Compound, Symmetry, Case, Functional, Result
orthorhombic Cs₂S₃(100), Cmc2₁, d_slab = 15.7 Å, vdW-DF-C09, electron affinity 2.39 eV
Na3LiI4, P-43m, -, HSE06, theoretical widest gap in the density of states around EF 4.839 eV; theoretical E_gap (HOMO-LUMO) 4.839 eV